Computed values

Formula & Space group & System & lab value & Theory & Remark & Result \\
\hline
Pt2CuAs & Fm-3m & - & - & PET-OMat-S (machine-learned potential) & - & ΔH_f -0.08 eV/atom \\
K2VBr3F & Immm & on the lattice of K2VCl3F & - & HSE06 & - & calculated energy band gap 2.93 eV \\
CaNi4GeP2 & P4/mmm & - & - & MS-B86bl & - & ΔH_f -0.57 eV/atom \\
Ag3Ga & Pm-3m & under biaxial strain of +1.6% in the (111) plane & - & PBEsol & - & electronic density of states near the Fermi level (within about 0.2 eV) 0.315 states/eV per atom; average electron speed at the Fermi level 11.22 10⁵ m/s; E(ε) − E(0) 4.445 meV atom⁻¹; ⟨σ_∥⟩ (tension positive) 2.324 GPa \\
YZnBC & P4/nmm & - & - & r²SCAN+SOC & - & electronic density of states near the Fermi level (within about 0.2 eV) 0.297 states/eV per atom \\
Ta2PtPd & Amm2 & - & - & r²SCAN & - & V/N 16.4 Å³ per atom \\
Ti2NbIr & P42/mmc & - & - & SevenNet-l3i5 (machine-learned potential) & - & V/N 16.4 Å³ per atom \\
TaAsO5 & P4/nmm & uniaxially strained by -2.4% along [110] & - & r²SCAN & - & V/N 12.7 Å³ per atom \\
PbZn2HgSe2Te2 & Cm & - & - & LDA & - & hole effective mass (harmonic mean over directions) 0.627 mₑ; G_H 11.84 GPa; VRH-averaged elastic modulus E 31.87 GPa; ν_VRH 0.346; longitudinal wave velocity of the polycrystalline aggregate 2.661 km s⁻¹ \\
AgCu2Sn2 & P-6m2 & - & - & r²SCAN+rVV10 & - & ΔH_f 0.27 eV/atom \\
Hf2ZrSnS8 & C2/m & - & - & rVV10 & - & compression modulus 38 GPa \\
rocksalt zirconium carbide & - & - & bulk modulus = 223 GPa (cubic, polycrystal, 293 K) & r²SCAN & - & compression modulus 231 GPa \\
foordite (tin niobate) & - & under biaxial strain of -3% in the (001) plane & - & r²SCAN & - & minimum optical phonon frequency ω_min at the Γ point (imaginary modes negative) 54.78 cm^-1; mean high-frequency relative permittivity 6.379; direction-averaged n(0) 2.526 \\
Li2MgGeSe3S & P1 & - & - & TPSS & - & calculated direct band gap 2.321 eV \\
SrCO3 (strontium carbonate) & R3m & - & SrCO3 (strontianite, Pnma): density = 3.7 g/cm³ (298 K) & HSE06 & - & lattice parameter along the a axis 5.126 angstrom; cell length c 8.642 angstrom; mass per unit volume 3.740 g/cm^3; mean nearest-neighbor separation 1.534 angstrom \\
Y4CSeS2 & P2/m & - & - & LDA & doubtful: it includes the strain energy of another functional's geometry & ΔH_f -1.76 eV/atom \\
HfTa2W3 & P-3m1 & - & - & r²SCAN & - & ΔH_f 0.05 eV/atom \\
Fe2InGe & Fm-3m & - & - & mBEEF & not the ground state & total magnetic moment per atom 1.10 Bohr magnetons per atom \\
NbB2 (niobium diboride) & I4_1/amd & - & NbB2 (hexagonal, P6/mmm): formation enthalpy = -246.9 kJ/mol & MACE-MPA-0 (machine-learned potential) & - & ΔH_f -0.72 eV/atom \\
BaCaZn & P4/nmm & - & - & PBEsol & - & ρ(300 K) 46.8 μΩ cm \\
HfRuCu4 & F-43m & - & - & SCAN & - & ΔH_f -0.15 eV/atom \\
CsInBr2 & R-3m & - & - & RPA@r²SCAN & - & ΔH_f -1.46 eV/atom \\
TlGaAl3As5 & Imm2 & - & - & PBEsol & without LO-TO splitting & top zone-centre optical mode 370 cm^-1 \\
YHfRu2 & P4/mmm & - & - & MACE-MPA-0 (machine-learned potential) & - & V/N 18.5 Å³ per atom \\